According to DFT-PBE, rhombohedral ordered In0.75Ga0.25As0.5Sb0.5 (R3m) (+1% [11-20] uniaxial strain, lateral dimensions fixed) has an average nearest-neighbor distance of 2.695 Å, a min. Ga–1NN distance of 2.691 Å and a longest Ga bond length in the first coordination shell of 2.732 Å. At the DFT-PBE level, a two-dimensional crystal of HAlO2 (uniaxially strained in-plane by +2.4%, normal to a shortest lattice vector) (remark: doubtful: the differences between the cells may be largely numerical noise or rounding) shows a directional harmonic mean hole mass ⟨1/m_h*⟩⁻¹ of 0.756 mₑ.